Formula & System & Theory & Remark & Result \\
\hline
nitrogen in-diffusion at Rh(100) & N at 1.7 at./nm², from its strongest binding site on the surface to its strongest within 2.15 Å below it & RPBE on rescaled rev-vdW-DF2 geometries & - & effective barrier for the overall process, ZPE not included 1.57 eV \\
Mo(110) whose terrace holds 0.9 Br atoms per nm² & etch step *Mo + *Br → MoBr(g) (the Mo is an adatom, and takes Br from the terrace), 1.12 nm² slab cell & RPBE//r²SCAN+rVV10 & not checked against measurements; a higher saddle may lie on the way; a lower path may exist; the open-shell product is less sure & largest cumulative energy rise from any state to a later one on the reaction and desorption pathway 4.84 eV \\